Simulation summary

Task: estimate the LMBJ result for In3PAs2 (No. 119).
Answer: hole mass (harmonic mean over directions) 0.156 m_e

Task: estimate the vdW-DF-cx result for Sr2MgH6 (No. 164) (ε = +2% along [11-20], all other strain components zero) (remark: doubtful).
Answer: hole mass (harmonic mean over directions) 0.505 m_e

Q: What does rVV10 give for C9Fe3O9Te2 (No. 2) (at 1.5 GPa) (remark: doubtful)?
A: The hole mass (harmonic mean over directions) is 5.203 m_e.

Task: estimate the r2SCAN meta-GGA result for HgZn4S2Te3 (No. 8) (-0.75% equibiaxial strain in (001)).
Answer: hole mass (harmonic mean over directions) 0.224 m_e, energy relative to the unstrained cell 0.871 meV/atom and mean in-plane stress, positive in tension -0.668 GPa

Task: estimate the GLLB-SC result for GeSi5 (No. 164).
Answer: hole mass (harmonic mean over directions) 0.207 m_e

Q: What does DFT (PBEsol) give for Sr2MoO5 (I4mm) (on the lattice of Ba2MoO5) (remark: doubtful)?
A: The hole mass (harmonic mean over directions) is 3.271 m_e.

Task: estimate the DFT-LDA result for orthorhombic Ta3N5 (shear strain of +4.5% between the [001] and [010] directions).
Answer: hole mass (harmonic mean over directions) 0.556 m_e

Q: What does DFT-LDA give for Fr2AsOF5 (No. 107) (uniaxial strain ∥ [110]: -2.4%)?
A: The hole mass (harmonic mean over directions) is 1.969 m_e.

Q: What does PBEsol+D3(BJ) give for C5H10CdN4O4S2 (No. 19) (remark: doubtful)?
A: The hole mass (harmonic mean over directions) is 6.088 m_e.

Task: estimate the HLE17 result for BaCdNH (No. 186).
Answer: hole mass (harmonic mean over directions) 1.710 m_e and median energy of the optical transitions 4.774 eV

Task: estimate the DFT-LDA result for LiBa2O6Br (No. 225) (remark: doubtful: the gap is so narrow that the bands may be inverted).
Answer: hole mass (harmonic mean over directions) 1.389 m_e

Q: What does optB88-vdW give for Sn2BiNbO6 (No. 146)?
A: The hole mass (harmonic mean over directions) is 0.615 m_e.

Q: What does DFT (PBEsol) give for HgBe2Zn2STe4 (No. 1)?
A: The hole mass (harmonic mean over directions) is 0.299 m_e.

Q: What does vdW-DF-cx give for ZnInGaSe3Te (P1) (P1 order with 67% unlike pairs)?
A: The hole mass (harmonic mean over directions) is 0.325 m_e.

Task: estimate the DFT-LDA result for fcc Rn.
Answer: hole mass (harmonic mean over directions) 0.758 m_e

Q: What does BEEF-vdW give for Mg3Cd2ZnSe6 (No. 115)?
A: The hole mass (harmonic mean over directions) is 0.383 m_e.

Task: estimate the r2SCAN meta-GGA result for Zn4S2SeTe (No. 156) (uniaxial strain ∥ [0001]: +2%).
Answer: hole mass (harmonic mean over directions) 0.318 m_e, energy relative to the unstrained cell 3.114 meV/atom and uniaxial stress, positive in tension 2.277 GPa

Q: What does r2SCAN meta-GGA give for B2CSe (No. 122) (lattice parameters set to B2CS values)?
A: The hole mass (harmonic mean over directions) is 0.324 m_e.

Task: estimate the vdW-DF3-opt2 result for CsGeO6I (No. 149) (remark: doubtful).
Answer: hole mass (harmonic mean over directions) 2.788 m_e

Q: What does TASK give for KZnCoH6 (No. 149) (at 10 GPa)?
A: The hole mass (harmonic mean over directions) is 1.407 m_e.

Q: What does r2SCAN meta-GGA give for Ba4BiI5 (No. 71) (remark: doubtful)?
A: The hole mass (harmonic mean over directions) is 0.668 m_e.

Task: estimate the MN15-L result for NaMgYI6 (No. 149) (lattice parameters set to NaMgBiI6 values).
Answer: hole mass (harmonic mean over directions) 0.993 m_e

Task: estimate the DFT (PBEsol) result for C4H3OsO4P (No. 9) (lattice parameters set to C4H3FeO4P values) (remark: doubtful).
Answer: hole mass (harmonic mean over directions) 4.805 m_e

Q: What does SG4 give for C12H14N4O6Zn (No. 2) (at 0.5 GPa) (remark: doubtful)?
A: The hole mass (harmonic mean over directions) is 2.742 m_e.